With PBEsol on HSE06 geometries, we obtain for Mn_Si in beta-silicon nitride (charge -1, spin 2, about Cs symmetry) a net spin magnetization summed over all Mn sites of 3.39 electrons, a net spin magnetization summed over all N sites of 0.44 electrons and a net spin magnetization summed over all Si sites of 0.16 electrons. Calculations on the reaction O(surface) + Br2(g) → 2 Br(surface) + 1/2 O2(g) on rearranged clean β-Ga2O3(010) following O → 2 Br substitution at 0.7 sites/nm² (1.37 nm² cell) with HSE06//r2SCAN+rVV10 (remark: not checked against measurements; a rebuilt layer, which a real surface needn't reach) yield a mean ΔE_rxn from zero up to this coverage of -1.58 eV. Calculations on hexagonal wurtzite Al0.75Sc0.25N with a cation-site Ca fraction of 2.08% and an anion-site O fraction of 2.08% (stress-free, one quasi-random Al35Sc12CaN47O cell) with DFT-PBEsol yield a c-axis longitudinal speed of sound under open-circuit conditions of 8.93 km/s. Calculations on the aqueous H2O2 + Sn(OH)2(CH3)(OSn(OH)3) reaction that gives Sn(OH)3(OOH) + Sn(OH)3(CH3) (undissociated molecules at 1 mol/L in pure water, no explicit solvent) with ωB97M-V/SMD//B3LYP-D4 (remark: checked against only a few measurements) yield a ΔrG(25 °C) of 13.8 kJ/mol and an electronic energy difference ΔEel (products minus reactants) of 34.2 kJ/mol. With ωB97M-V/SMD//B3LYP-D4 with no outer waters, we obtain for aqueous [Ga(NH3)2(H2O)4]³⁺ (octahedral, singlet) an E_HOMO of -12.607 eV, a LUMO eigenvalue (state may have diffuse character) of 0.121 eV, a continuum solvation energy of -1925.1 kJ/mol and a dipole moment in the center-of-mass frame of 3.95 D. Calculations on the dissociation of adsorbed TiCl2 into adsorbed TiCl and Cl on the N/Ti-terminated TiN(100) surface with optB88-vdW//rev-vdW-DF2 (remark: this method puts whole depositions too far uphill) yield an energy of reaction with all species adsorbed separately of 1.45 eV. Calculations on layered hexagonal (held flat) ZnO with Mg on 8.33% of the cation sites (stress-free, one quasi-random Zn44Mg4O48 cell) with r2SCAN+rVV10 yield a crystal volume per cation-sublattice site of 22.36 Å^3 and a c/a ratio of 1.293. With ωB97X-D3(BJ), we obtain for gaseous Rh(EtCp)(cod) (name: (1,5-cyclooctadiene)(ethylcyclopentadienyl)rhodium) a smallest rhodium–carbon internuclear separation (central atom to ligand) of 2.092 Å, a longest center-to-ligand Rh–C distance of 2.282 Å and a EtCp-Rh-cod angle of 178 degrees. With r2SCAN-D4//ωB97X-D3(BJ), we obtain for the gas-phase dissociation AlMe(acac) → Al(acac) + CH3 (acac: acetylacetonato) (remark: not checked against measurements) a BDE at 0 K of 2.04 eV. Calculations on orthorhombic CuY2Ge6 in Amm2 (r2SCAN structure, axes b < a < c) with r2SCAN + Boltzmann transport with a constant mean free path (remark: this method missed its lab check) yield a Hall carrier concentration nH at 295 K (from the magnitude of the mean RH) of 0.756 ×10²² cm⁻³ and a ratio of Hall mobility to mean free path (in nm) at 295 K of 3.35 cm² V⁻¹ s⁻¹. With DFT-r2SCAN, we obtain for the Ti-C pair (Ti on Ru's site and interstitial C) in Ru in P63/mmc (96-site supercell, 2.07 Å apart, sharing 4 host neighbours, C beside 5 Ru) a V_rel(pair) − ΣV_rel(isolated defects) of -0.6 Å^3, a max. displacement of a matrix atom of 0.12 Å, a net Bader charge of titanium of 1.46 e, a nearest Ti–Ru separation of 2.55 Å, a displacement of Ti from the ideal lattice site of 0.14 Å and a net Bader charge of carbon of -0.96 e. Calculations on Ga substituting for Ge at the Lomer dislocation in cubic germanium in Fd-3m (Burgers vector 1/2⟨110⟩, line along ⟨110⟩, glide plane (001), core structure: 5/7 ring, one defect per 16.1 Å of line) with dielectric-dependent r2SCAN hybrid on r2SCAN geometries (remark: the same calculation in r2SCAN missed its lab check in Si; an electronic state is unsure; the crystal between the cell's cores is strongly sheared) yield a defect–dislocation binding energy for q = -1, positive for attraction of 0.49 eV.